DFT results

1. Sr4ZnCdSi4O2S12 in P-4, +1% uniaxial strain along [100]: r2SCAN electron effective mass 0.39 m_e
2. triclinic C10H6Se2 in No. 2: HSE06+D3 electron effective mass 1.42 m_e
3. rhombohedral CBrN in No. 160: HISS+SOC electron effective mass 0.89 m_e
4. Zr2TiS3Se3 in R3: r2SCAN electron effective mass 0.65 m_e
5. monoclinic magnesium tin nitride (MgSnN2) in No. 8: HSE06 electron effective mass 0.17 m_e
6. monoclinic SnHf2SSe5 in No. 8: optB88-vdW (remark: doubtful) electron effective mass 0.64 m_e
7. AgNaIn2Se4 in I-42m: PBEsol electron effective mass 0.08 m_e
8. tetragonal Au2InAsSe4 in No. 82: HSE06 electron effective mass 0.28 m_e
9. thoreaulite (Ta2SnO6): r2SCAN (remark: doubtful) electron effective mass 1.67 m_e
10. hexagonal tungsten disulphide (WS2) in No. 187, pressure: 3 GPa: mTASK electron effective mass 0.61 m_e
11. BiSbSe2Te in P3m1: rev-vdW-DF2 electron effective mass 0.20 m_e
12. orthorhombic Cs8AgAuBr6 in No. 71: r2SCAN electron effective mass 0.62 m_e
13. tetragonal Al2GeSe in No. 122, (001) plane strained biaxially by -2.4%: optB88-vdW (remark: doubtful) electron effective mass 0.36 m_e
14. monoclinic Cu2SiS3 in No. 9, pressure: 2.5 GPa: r2SCAN electron effective mass 0.29 m_e
15. triclinic C20H10N2 in No. 2, pressure: 3 GPa: LDA electron effective mass 2.10 m_e
16. AgNCO in P21/m: GLLB-SC electron effective mass 1.52 m_e